Calculations on SrMg4Zn in Pmma with DFT-r2SCAN yield a ρ of 2.71 g/cc, an energy above the convex hull of competing phases of 9 meV atom⁻¹, a cohesive energy of the solid of 1.79 eV atom⁻¹ and a total DOS at the Fermi energy of 0.45 per eV per atom.

Calculations on BaGeSi3O9 in P-6c2 with r²SCAN+rVV10 yield a ρ of 4.06 g/cc, an energy above the convex hull of competing phases of -20 meV atom⁻¹ and a cohesive energy of the solid of 6.23 eV atom⁻¹.

Calculations on Ta5Ge in Cmmm with DFT-r2SCAN yield a ρ of 15.48 g/cc, an energy above the convex hull of competing phases of 104 meV atom⁻¹, a cohesive energy of the solid of 7.40 eV atom⁻¹ and a total DOS at the Fermi energy of 0.58 per eV per atom.

Calculations on Sc3SbSe2 in C2/c with r²SCAN+rVV10 yield a ρ of 5.26 g/cc, an energy above the convex hull of competing phases of 40 meV atom⁻¹, a cohesive energy of the solid of 5.06 eV atom⁻¹ and a total DOS at the Fermi energy of 0.51 per eV per atom.

Calculations on Gd2ZnBi4 in P-4m2 with r²SCAN+rVV10 yield a ρ of 10.20 g/cc, an energy above the convex hull of competing phases of 36 meV atom⁻¹, a cohesive energy of the solid of 3.52 eV atom⁻¹ and a total DOS at the Fermi energy of 0.26 per eV per atom.

Calculations on Pd42B18S in P3 (spin polarization neglected) with DFT-r2SCAN yield a ρ of 9.77 g/cc, a cohesive energy of the solid of 4.93 eV atom⁻¹ and a total DOS at the Fermi energy of 0.302 per eV per atom.

With DFT-r2SCAN, we obtain for SrGa2S4 in Cccm a ρ of 3.53 g/cc, an energy above the convex hull of competing phases of 14 meV atom⁻¹ and a cohesive energy of the solid of 4.10 eV atom⁻¹.

Calculations on Sm5In2Te2 in Cmce with r²SCAN+rVV10 yield a ρ of 7.68 g/cc and a total DOS at the Fermi energy of 0.54 per eV per atom.